| Formula | System | Theory | Remark | Result |
|---|---|---|---|---|
| non-crystalline InGaZnO4 formed by cooling at 3 kelvin per picosecond | O atom (bonded to 2 Ga and 2 Zn at 1.88 to 2.01 Å), defect-free quenched configuration #8 | HSE06 on r2SCAN geometries | such values missed their lab check; a learned potential made the glass | ¹⁷O quadrupole coupling constant (C_Q) 2.90 MHz |
| a-In-Zn-O (cation ratio In:Zn = 1:3) | O atom (bonded to 1 In and 3 Zn; 1.91 Å from the defect) at interstitial H (charge -1; as a hydroxyl; nearest metals Zn at 2.4 Å, Zn at 2.5 Å, Zn at 2.6 Å, Zn at 2.6 Å and Zn at 2.7 Å) | LAK on r2SCAN geometries | such values missed their lab check; a learned potential made the glass; it may ionize in a larger cell; metals trap two of the electrons, and in HSE06 such forms are almost never as stable as charge +1 | ¹⁷O quadrupole coupling constant (C_Q) 1.86 MHz |
| amorphous 5:1:6 indium-gallium-zinc oxide | O atom (bonded to 2 In and 1 Zn; 3.27 Å from the defect) at interstitial H (charge +1; as a hydroxyl; nearest metals In at 2.5 Å, In at 2.7 Å, In at 2.7 Å, Zn at 2.8 Å and Zn at 3.0 Å) | HSE06 on r2SCAN geometries | such values missed their lab check; a learned potential made the glass | ¹⁷O quadrupole coupling constant (C_Q) 2.83 MHz |
| amorphous In-Zn oxide (In:Zn = 2:1) | O atom (bonded to 4 In; 3.13 Å from the defect) at interstitial H (charge -1; as H on metal; nearest metals Zn at 1.6 Å, Zn at 1.7 Å, In at 3.0 Å, Zn at 3.3 Å and In at 3.4 Å) | HSE06 on r2SCAN geometries | such values missed their lab check; a learned potential made the glass; usually not the lowest form at this charge | ¹⁷O quadrupole coupling constant (C_Q) 3.24 MHz |
| amorphous 1:3:2 indium-gallium-zinc oxide | O atom (bonded to 2 Ga and 1 Zn at 1.82 to 2.08 Å), defect-free quenched configuration #1 | HSE06 on r2SCAN geometries | such values missed their lab check; a learned potential made the glass | ¹⁷O quadrupole coupling constant (C_Q) 4.82 MHz |
| amorphous 10:1:1 indium-gallium-zinc oxide | O atom (bonded to 2 In and 1 Zn; to 3 In and 1 Zn without the defect; 3.51 Å from the defect) at interstitial H (charge -1; as a hydroxyl; nearest metals In at 2.4 Å, In at 2.5 Å, In at 2.6 Å, In at 2.7 Å and In at 2.9 Å) | HSE06 on r2SCAN geometries | such values missed their lab check; a learned potential made the glass; the structure isn't a minimum in HSE06; it may ionize in a larger cell; metals trap two of the electrons, and in HSE06 such forms are almost never as stable as charge +1; includes a lasting rearrangement of the glass | ¹⁷O quadrupole coupling constant (C_Q) 5.13 MHz |
| amorphous 2:2:1 indium-gallium-zinc oxide | O atom (bonded to 1 In and 2 Ga; 3.17 Å from the defect) at interstitial H (charge -1; as a hydroxyl; nearest metals Ga at 2.5 Å, In at 2.7 Å, Ga at 3.2 Å, In at 3.2 Å and Ga at 3.5 Å) | r2SCAN | such values missed their lab check; a learned potential made the glass; it may ionize in a larger cell; metals trap two of the electrons, and in HSE06 such forms are almost never as stable as charge +1; includes a lasting rearrangement of the glass | ¹⁷O quadrupole coupling constant (C_Q) 5.54 MHz; quadrupole asymmetry parameter η 0.82 |
| amorphous 2:1:1 indium-gallium-zinc oxide | O atom (bonded to 2 In and 1 Ga at 1.83 to 2.21 Å), defect-free quenched configuration #5 | HSE06 on r2SCAN geometries | such values missed their lab check; a learned potential made the glass | ¹⁷O quadrupole coupling constant (C_Q) 5.29 MHz |
| amorphous 4:2:3 indium-gallium-zinc oxide | O atom (bonded to 3 In; 2.61 Å from the defect) at an O vacancy holding two H (charge 0; as two H on metals; the missing O was bonded to 4 In; nearest metals In at 2.1 Å, In at 2.2 Å, In at 2.6 Å, In at 2.6 Å and In at 3.3 Å) | r2SCAN | such values missed their lab check; a learned potential made the glass | ¹⁷O quadrupole coupling constant (C_Q) 5.97 MHz; quadrupole asymmetry parameter η 0.21 |
| amorphous In-Ga oxide (In:Ga = 3:1) | O atom (bonded to 4 In; 3.12 Å from the defect) at interstitial H (charge +1; as a hydroxyl; nearest metals Ga at 2.3 Å, In at 2.6 Å, In at 2.8 Å, In at 3.0 Å and In at 3.0 Å) | r2SCAN | such values missed their lab check; a learned potential made the glass | ¹⁷O quadrupole coupling constant (C_Q) 3.28 MHz; quadrupole asymmetry parameter η 0.50 |
| amorphous 3:1:2 indium-gallium-zinc oxide | O atom (bonded to 2 In and 1 Ga; 3.78 Å from the defect) at interstitial H (charge -1; as H on metal; nearest metals In at 1.8 Å, Ga at 2.2 Å, Zn at 2.3 Å, In at 3.1 Å and In at 3.3 Å) | HSE06 on r2SCAN geometries | such values missed their lab check; a learned potential made the glass; usually not the lowest form at this charge | ¹⁷O quadrupole coupling constant (C_Q) 4.89 MHz |
| amorphous 1:1:4 indium-gallium-zinc oxide | O atom (bonded to 1 Ga and 2 Zn; 2.73 Å from the defect) at an O vacancy holding two H (charge +2; as one H on metal and a hydroxyl; the missing O was bonded to 4 Zn; nearest metals Zn at 2.0 Å, Zn at 2.3 Å, Zn at 2.3 Å, Zn at 2.3 Å and Zn at 3.5 Å) | HSE06 on r2SCAN geometries | such values missed their lab check; a learned potential made the glass | ¹⁷O quadrupole coupling constant (C_Q) 4.91 MHz |
| a-Ga-Zn-O (cation ratio Ga:Zn = 1:5) | O atom (bonded to 4 Zn; 3.57 Å from the defect) (the higher in coupling of 2 such) at an O vacancy holding one H (charge -1; as H on metal; the missing O was bonded to 4 Zn; nearest metals Zn at 1.4 Å, Zn at 1.6 Å, Zn at 1.8 Å, Zn at 2.2 Å and Zn at 3.6 Å) | HSE06 on r2SCAN geometries | such values missed their lab check; a learned potential made the glass; metals trap two of the electrons, and in HSE06 such forms are almost never as stable as charge +1 | ¹⁷O quadrupole coupling constant (C_Q) 3.42 MHz |
| a-In-Zn-O (cation ratio In:Zn = 1:1) | O atom (bonded to 4 In at 2.12 to 2.32 Å), defect-free quenched configuration #4 | LAK on r2SCAN geometries | such values missed their lab check; a learned potential made the glass | ¹⁷O quadrupole coupling constant (C_Q) -1.55 MHz |
| glassy In2O3 | O atom (bonded to 4 In; 2.99 Å from the defect) at an O vacancy (charge 0; the missing O was bonded to 3 In; nearest metals In at 1.7 Å, In at 2.0 Å, In at 2.6 Å, In at 3.8 Å and In at 3.8 Å) | LAK on r2SCAN geometries | such values missed their lab check; a learned potential made the glass; it may ionize in a larger cell | ¹⁷O quadrupole coupling constant (C_Q) -1.67 MHz |
| a-In-Ga-O (cation ratio In:Ga = 1:1) | O atom (bonded to 1 In and 2 Ga; 3.41 Å from the defect) at an O vacancy (charge 0; the missing O was bonded to 3 In; nearest metals In at 1.7 Å, In at 1.9 Å, In at 2.6 Å, Ga at 3.4 Å and Ga at 3.5 Å) | r2SCAN | such values missed their lab check; a learned potential made the glass | ¹⁷O quadrupole coupling constant (C_Q) 5.28 MHz; quadrupole asymmetry parameter η 0.37 |